Simulation summary

compound & space group & system & functional & remark & γ$_{surf}$ [J/m^2] \\
\hline
TiNbB$_{4}$(11$\bar{2}$4) surface & #191 & - & r²SCAN+rVV10 & - & 3.02 \\
Ta$_{8}$W(100) surface & #139 & - & DFT-PBEsol & - & 2.79 \\
NbMo(221) surface & #221 & - & DFT-r2SCAN & - & 3.02 \\
Zn$_{2}$AlO$_{2}$N(130) surface & #29 & - & DFT-r2SCAN & - & 1.56 \\
BaPdTl(011) surface & #57 & - & DFT-r2SCAN & - & 0.55 \\
Sc$_{6}$Rh$_{2}$In(110) surface & #71 & - & DFT-r2SCAN & - & 1.32 \\
Cu$_{3}$TaTe$_{4}$(105) surface & #121 & - & r²SCAN+rVV10 & - & 0.28 \\
Rb4MgCl6 & R-3c & (01-12) surface & r²SCAN+rVV10 & - & 0.34 \\
ErSi(210) surface & #62 & - & DFT-r2SCAN & - & 1.24 \\
Cu3As & P63/mmc & (0001) surface & DFT-r2SCAN & - & 0.86 \\
Pd$_{2}$BiTe(10$\bar{1}$0) surface & #187 & - & RPBE & - & 0.40 \\
Cu2ZnSnTe3Se & Cm & (021) surface & r²SCAN+rVV10 & - & 0.49 \\
mullite-type Al$_{5}$O$_{6}$(BO$_{3}$) & - & (001) surface plane & r²SCAN+rVV10 & may be polar & 1.50 \\
luzonite-type In$_{3}$GaAs$_{4}$(331) surface & #215 & - & DFT-r2SCAN & - & 0.75 \\
Sc$_{3}$Mg$_{4}$Al(001) surface & #71 & - & DFT-r2SCAN & - & 0.92 \\
Zr$_{3}$P(411) surface & #86 & - & DFT-PBEsol & - & 1.96 \\